Simulation summary

KO3Br [R3m], +0.8% uniaxial strain along [1-100] by DFT (PBE) -> theoretical E_gap 3.89 eV
MoSe8Ta2W [No. 25], +3.6% (010) biaxial strain by PBE+D3(BJ) -> strain energy E_s 30.11 meV/atom, direction-averaged in-plane stress σ_ip (positive for tension) 6.417 GPa